crystal; symmetry; method; result
Bi1 Ca4 In1; P4/mmm; DFT (r2SCAN); "interband ε2 (3 eV) 9.9; interband ε2 (5 eV) 4.6"
ScPdAu; Cmcm; DFT (r2SCAN); "interband ε2 (0.5 eV) 90; interband ε2 (0.75 eV) 41; interband ε2 (1 eV) 22; interband ε2 (1.25 eV) 18; interband ε2 (1.5 eV) 12; interband ε2 (2 eV) 9.6"
Ag4 La1 Sr3; P4/mmm; DFT (r2SCAN); "interband ε2 (0.5 eV) 39; interband ε2 (0.75 eV) 31; interband ε2 (1 eV) 16; interband ε2 (1.25 eV) 10; interband ε2 (1.5 eV) 7.2; interband ε2 (2 eV) 7.7"
Al5 Mg1 Y6; Cmmm; DFT (r2SCAN); "interband ε2 (3 eV) 15; interband ε2 (5 eV) 4.0"
Cu2 Ga1 Sc2; Immm; DFT (r2SCAN); "interband ε2 (3 eV) 7.0; interband ε2 (5 eV) 8.5"
Ta5Fe4Ru; P4/mmm; DFT (r2SCAN); "interband ε2 (3 eV) 20; interband ε2 (5 eV) 14"
In5 La1; Immm; DFT (r2SCAN); "interband ε2 (3 eV) 10; interband ε2 (5 eV) 4.2"
Cr1 O4 Re1; C2/m; r2SCAN+U; "interband ε2 (3 eV) 3.9; interband ε2 (5 eV) 4.4"
LaNi2Cu; R-3m; DFT (r2SCAN); "interband ε2 (3 eV) 12; interband ε2 (5 eV) 5.7"
ZrIrIn; P-62m; DFT (r2SCAN); "interband ε2 (0.5 eV) 33; interband ε2 (0.75 eV) 39; interband ε2 (1 eV) 27; interband ε2 (1.25 eV) 15; interband ε2 (1.5 eV) 11; interband ε2 (2 eV) 22"
Mg4 Rh1 Sc5; P4/mmm; DFT (r2SCAN); "interband ε2 (0.5 eV) 56; interband ε2 (0.75 eV) 33; interband ε2 (1 eV) 23; interband ε2 (1.25 eV) 21; interband ε2 (1.5 eV) 17; interband ε2 (2 eV) 13"
Ni1 P2 Ti1; Pnma; DFT (r2SCAN); "interband ε2 (3 eV) 15; interband ε2 (5 eV) 13"
Ca1 Ge1 La2 N1; P4/mmm; DFT (r2SCAN); "interband ε2 (3 eV) 13; interband ε2 (5 eV) 8.1"
Ag2 Cu9 Y1; R-3m; DFT (r2SCAN); "interband ε2 (3 eV) 9.8; interband ε2 (5 eV) 4.6"
In1 Lu1 Rh1; Pnma; DFT (r2SCAN); "interband ε2 (3 eV) 15; interband ε2 (5 eV) 6.4"
Hg1 Sr1; Pm-3m; DFT (r2SCAN); "interband ε2 (0.5 eV) 50; interband ε2 (0.75 eV) 49; interband ε2 (1 eV) 19; interband ε2 (1.25 eV) 12; interband ε2 (1.5 eV) 13; interband ε2 (2 eV) 6.9"
Au5 Nb1 Zr6; Cmmm; DFT (r2SCAN); "interband ε2 (3 eV) 11; interband ε2 (5 eV) 9.4"
CrFeIr2; P4/mmm; DFT (r2SCAN); "interband ε2 (0.5 eV) 45; interband ε2 (0.75 eV) 40; interband ε2 (1 eV) 43; interband ε2 (1.25 eV) 43; interband ε2 (1.5 eV) 52; interband ε2 (2 eV) 46"
Al1 Pd4 Sn1 Y2; P-3m1; DFT (r2SCAN); "interband ε2 (0.5 eV) 76; interband ε2 (0.75 eV) 21; interband ε2 (1 eV) 16; interband ε2 (1.25 eV) 16; interband ε2 (1.5 eV) 13; interband ε2 (2 eV) 5.8"
Ag2 Zr3; I4/mmm; DFT (r2SCAN); "interband ε2 (3 eV) 17; interband ε2 (5 eV) 7.3"
Mn1 Ni1 Te1; F-43m; DFT (r2SCAN); "interband ε2 (0.5 eV) 1.8; interband ε2 (0.75 eV) 1.7; interband ε2 (1 eV) 2.2; interband ε2 (1.25 eV) 5.5; interband ε2 (1.5 eV) 13; interband ε2 (2 eV) 12"
N1 Re1 Tc2; P-6m2; DFT (r2SCAN); "interband ε2 (0.5 eV) 16; interband ε2 (0.75 eV) 19; interband ε2 (1 eV) 24; interband ε2 (1.25 eV) 25; interband ε2 (1.5 eV) 19; interband ε2 (2 eV) 30"
B1 Cu1 Pt3; C2/m; DFT (r2SCAN); "interband ε2 (0.5 eV) 79; interband ε2 (0.75 eV) 57; interband ε2 (1 eV) 36; interband ε2 (1.25 eV) 29; interband ε2 (1.5 eV) 26; interband ε2 (2 eV) 16"
Ga2 Si2 Sr3; Immm; DFT (r2SCAN); "interband ε2 (0.5 eV) 3.5; interband ε2 (0.75 eV) 4.6; interband ε2 (1 eV) 10; interband ε2 (1.25 eV) 10; interband ε2 (1.5 eV) 8.6; interband ε2 (2 eV) 13"